DFT results

With r²SCAN, we obtain for monoclinic C3 Nb1 P2 Ta3 (No. 10) a formation energy per atom of -0.62 eV/atom.